Simulation summary

According to DLPNO-CCSD(T)/CBS//B3LYP-D4 plus ωB97M-V/SMD solvation, Si–O bond cleavage in Si(OSiH3)3-OH (a cluster model of SiO2) by F⁻ in aqueous solution (explicit solvation by 3 further H2O, 1 mol dm⁻³ etchant, by an associative mechanism) (remark: this method missed its lab check) has a Gibbs energy barrier at 25 °C (largest rise from the reactants or any minimum reached first) of 98.0 kJ/mol and a log10 of the Eyring rate per bond in s⁻¹ (25 °C, 1 mol/L of etchant) of -4.4.